DFT results

Formula, Space group, System, Theory, Remark, Result
CaF2, Fm-3m, Ga on Ca's site, r2SCAN with HSE06 band edges, this method missed its lab check, highest stable charge state 1 e
cubic InAl3P4, "P-43m, No. 215", "Mn_Al defect, alloy with an ordered atomic arrangement", DD-RSH-CAM, this method missed its lab check, highest stable charge state 1 e; lowest charge state that is stable -1 e
cubic InAl3As4, "P-43m, No. 215", "N_i defect, alloy with an ordered atomic arrangement", DD-RSH-CAM, a lower state may be missing; this method missed its lab check, highest stable charge state 1 e; lowest charge state that is stable -3 e
Ga7AlAs8, F-43m, "Fe on Al's site, an ordered alloy", HSE06, this method missed its lab check, highest stable charge state 0.00 e; lowest charge state that is stable -1 e
stibnite antimony trisulfide, "Pnma, No. 62", "Sn_S defect, 4c Wyckoff site, 3 Sb neighbors, mean distance 2.75 Å", r2SCAN+rVV10 with HSE06 band edges, a charge may not be stable; a further charge may be stable, highest stable charge state 6 e
monoclinic GaAl7N8, "Cm, No. 8", "Sr_Al defect, ordered compound, not a random alloy, Wyckoff site 2a, 4 × N at d_avg = 1.90 Å", DD-RSH-CAM, a lower state may be missing; a further charge may be stable; this method missed its lab check, highest stable charge state 2 e; lowest charge state that is stable -1 e
cubic GaAl3P4, "P-43m, No. 215", "Ta_Al defect, alloy with an ordered atomic arrangement", DD-RSH-CAM, -, highest stable charge state 2 e; lowest charge state that is stable 0.00 e
Ge4Se3S, P-1, "Gd on Ge's site, an ordered alloy, on the 2i site with 1 S + 2 Se neighbours at a mean 2.53 Å", r2SCAN+rVV10 with HSE06 band edges, a further charge may be stable; this method missed its lab check, highest stable charge state 1 e; lowest charge state that is stable 0.00 e
wurtzite cadmium selenide, -, Pb_Cd defect, r2SCAN+rVV10 with HSE06 band edges, a further charge may be stable; a charge may not be stable, highest stable charge state 2 e
orthorhombic yttrium fluoride, -, Ca_Y defect, r2SCAN with HSE06 band edges, a further charge may be stable; this method missed its lab check, highest stable charge state 0.00 e; lowest charge state that is stable -1 e
MgZn3Se4, P-43m, "B on Zn's site, an ordered alloy", r2SCAN with HSE06 band edges, a charge may not be stable; a further charge may be stable; this method missed its lab check, highest stable charge state 1 e; lowest charge state that is stable -1 e
tetragonal GaAlSb2, "P-4m2, No. 115", "Ir_Ga defect, alloy with an ordered atomic arrangement", r2SCAN+rVV10 with HSE06 band edges, a lower state may be missing, highest stable charge state 1 e